DFT results

r2SCAN+SOC predicts that the tetragonal Nb4GaGe (101) surface in P4/mcc (6.0 Å film) has a work function of 3.90 eV.

DFT (PBEsol) gives the rhombohedral SrPtAl2 (10-10) surface in R-3m (9.9 Å film) a work function of 3.15 eV.

HSE06 hybrid DFT gives the (11-20) surface of TaMoN in R3m (7.4 Å film) a work function of 3.75 eV.

HSE06 hybrid DFT gives the cubic RhCo3 (311) surface in Pm-3m (6.5 Å film) a work function of 4.39 eV.

HSE12s gives the cubic CaIrP (001) surface in P213 (12.3 Å film) a work function of 3.92 eV.

HISS gives the trigonal Mg2Ir3Sb (10-10) surface in P-3m1 (15.3 Å film) a work function of 4.26 eV.

AM05 predicts that the orthorhombic ZrGa2 (010) surface in Cmmm (19.2 Å film) has a work function of 3.64 eV.

vdW-DF3-opt2 predicts that the rhombohedral Si4C (11-20) surface in R-3m (3.5 Å film) (remark: doubtful) has a work function of 4.79 eV.